Calculated properties

Cd3SSeTe (space group Imm2), (010) surface, 8.8 Å film
functional: PET-OMAD-S (machine-learned potential)
surface energy per unit area: 0.30 J/m²

NiCoSi4(101) surface (space group P4/mmm), 9.2 Å thin film
functional: LDA
surface energy per unit area: 1.62 J/m²

t-HfO2(100) surface, 3.6 Å thin film
functional: HSE06@PBE
theoretical electronic band gap: 5.62 eV
lab value: bulk HfO2 (amorphous): band gap 5.7 eV (electron energy loss spectroscopy)

Al4Ga2As2PSb3 (space group Pm), tin on the gallium site (Sn_Ga) (next to 1 As, 1 P and 2 Sb), site fraction 1/4
functional: r2SCAN+rVV10
remark: doubtful: it includes the strain energy of another functional's geometry
substitution energy E_sub: 1.31 eV

Mo2CuNiAl8 (space group P4/mmm), neutral Cu-on-Mo antisite (next to 8 Al and 2 Cu), 24-atom cell, from the pure elements
functional: r²SCAN
remark: doubtful: it includes the strain energy of another functional's geometry
defect formation energy: 2.14 eV

PdSi(001) surface (space group P4/nmm), 15.1 Å thin film
functional: PW91
remark: doubtful: it includes the strain energy of another functional's geometry
surface energy per unit area: 0.89 J/m²

VW2SiGe5 (space group Cm)
functional: PBEsol
theoretical electronic band gap: 0.00 eV

ordered Cs0.5Rb0.5GeCl3 (space group Pm)
functional: PBEsol
electron band mass: 1.17 m0

ordered RhSi0.5Ge0.5(010) surface (space group Pmc21), 12.9 Å thin film
functional: r²SCAN
surface energy per unit area: 2.27 J/m²

In2Al3As5 (space group Cm), neutral Al vacancy (site 1 of 3), 30-atom cell, from the pure elements
functional: PBEsol
remark: doubtful
defect formation energy: 3.01 eV

MoSeTe (space group P-3m1), sheet, 2 layers
functional: LDA
VBM depth below vacuum: 5.59 eV

ilmenite NiTiO3 (space group R-3)
functional: CHGNet 0.3.0 (machine-learned potential)
Hill shear modulus: 55.56 GPa
VRH Young's modulus: 148.1 GPa
elastic constant C11: 245.6 GPa
elastic constant C12: 132.3 GPa
elastic constant C13: 101.5 GPa
elastic constant C33: 185.9 GPa

Cu2Sc (space group I4/mmm), lithium on the copper site (Li_Cu), site fraction 1/18
functional: r²SCAN
mean density of states in a window of roughly ±0.4 eV centred on EF: 0.374 states/eV per atom

InBi, (100) film, about 10 Å thick, with As for the outermost Bi
functional: PBE
average nearest-neighbour interatomic distance: 2.849 Å
thickness excluding van der Waals radii: 7.034 Å
substituent–host nearest-neighbor distance in the film: 2.750 Å

TaSi3C2Ge2 (space group Cm), Al substituting for Si (site 1 of 3), 1 in 9
functional: PBE
remark: doubtful: it includes the strain energy of another functional's geometry
substitution energy E_sub: -0.07 eV

CsB3C5 (space group Amm2), neutral boron monovacancy (V_B) (next to 2 B and 1 C), 36-atom supercell
functional: LDA
mean density of states in a window of roughly ±0.4 eV centred on EF: 0.169 states/eV per atom

thortveitite (Sc2Si2O7), antimony on the silicon site (Sb_Si), site fraction 1/6
functional: PBE
theoretical largest energy gap near the Fermi level: 1.991 eV
theoretical E_gap (HOMO-LUMO): 0.596 eV

wurtzite AlN(10-10) surface (space group P63mc), 16.2 Å thin film
functional: HSE06@PBE
VBM depth below vacuum: 6.55 eV
lab value: AlN (P63mc): ionisation energy 9.5 eV (air-exposed epitaxial film, unchanged after sputter and anneal, synchrotron ARUPS)

WGe2 (space group Immm), hafnium on the tungsten site (Hf_W), doped at 1 in 9, biaxially strained by +0.8% in the (100) plane
functional: r²SCAN
mean density of states in a window of roughly ±0.4 eV centred on EF: 0.282 states/eV per atom

PdPtSi2 (space group Pmn21), neutral silicon interstitial (Si_i), 32-atom supercell
functional: PBE
mean density of states in a window of roughly ±0.4 eV centred on EF: 0.315 states/eV per atom

ZnSiO3 (space group C2/m), Cl substituting for O (next to 2 Si and 1 Zn), 1 in 18
functional: SevenNet-0 (machine-learned potential)
substitution energy E_sub: 3.05 eV

Ti3S4(0001) surface (space group P63/m), 5.0 Å thin film
functional: PBEsol
mean density of states in a window of roughly ±0.2 eV centred on EF: 0.917 states/eV per atom

Al6MoTi(010) surface (space group C2/m), 7.6 Å thin film
functional: PBE
mean density of states in a window of roughly ±0.2 eV centred on EF: 0.649 states/eV per atom

cubic ZrN(001) surface, 13.7 Å thin film
functional: BLYP
mean density of states in a window of roughly ±0.2 eV centred on EF: 0.315 states/eV per atom